DFT results

Formula & Space group & Case & Functional & Remark & E_form [eV] \\
\hline
Li4BaP2 & I4_1/amd, No. 141 & neutral P_i, supercell size: 28 atoms, reference: pure elements & RPBE & doubtful: it includes the strain energy of another functional's geometry & 0.85 \\
Ge5Si & P6_3mc, No. 186 & neutral V_Ge (site 5 of 5), supercell size: 48 atoms, chemical potential limit: Ge-rich & DFT (PBEsol) & doubtful: it includes the strain energy of another functional's geometry & 2.46 \\
Mo2S2SeTe & P3m1 & neutral S-on-Se antisite, 24-atom cell, from the pure elements & rVV10 & - & -0.55 \\
Na3CaYSe4 & P-43m & neutral Ca-on-Na antisite, 36-atom cell, from the pure elements & DFT (PBE) & - & 0.15 \\
Si9Ge3N16 & P1, No. 1 & neutral V_Si (site 7 of 9), supercell size: 28 atoms, reference: pure elements & DFT (PBEsol) & - & 12.03 \\
GeSi2N4 & P21/m & neutral N vacancy (site 2 of 4), 28-atom cell, from the pure elements & SevenNet-l3i5 (machine-learned potential) & - & 5.02 \\
Ga4NP3 & P-4m2, No. 115 & neutral P_i, supercell size: 32 atoms, reference: pure elements & DFT (PBEsol) & doubtful: it includes the strain energy of another functional's geometry & 1.65 \\
LuCoMnSi2 & I-4m2 & neutral Co-on-Lu antisite, 25-atom cell, from the pure elements & DFT (PBE) & doubtful & 3.67 \\
Li2TaNbO6 & R3, No. 146 & neutral V_Li (site 1 of 2), supercell size: 40 atoms, reference: pure elements & PET-OMat-S (machine-learned potential) & - & 4.16 \\
InAl2Sb3 & P3m1 & neutral In-on-Sb antisite (next to 3 Al and 1 In), 24-atom cell, from the pure elements & DFT (PBEsol) & doubtful & 1.68 \\
Na4SnO3 & P1, No. 1 & neutral V_Na (site 4 of 4), supercell size: 32 atoms, reference: pure elements & DFT (PBEsol) & - & 2.08 \\
InGa2Al3N6 & P3m1, No. 156 & neutral V_Ga (site 1 of 2), supercell size: 36 atoms, reference: pure elements & MACE-MPA-0 (machine-learned potential) & - & 6.17 \\